Within LDA, the Bi$_{Te}$ defect (next to 3 Cd and 1 Mg) in Mg$_2$Cd$_2$STe$_3$ (P1) (1 in 12) (remark: doubtful) is found to have a net spin magnetization integrated over the cell of 0.486 μ_B and a highest spin moment of any atom of 0.253 μ_B.

Within r²SCAN, the neutral Va$_{S}$ defect in CrAg$_3$S$_4$ (I$\bar{4}$2m) (32-atom cell) (remark: doubtful: the run may have ended in a false, metastable or unconverged electronic or spin state) is found to have a net spin magnetization integrated over the cell of 4.002 μ_B and a highest spin moment of any atom of 1.723 μ_B.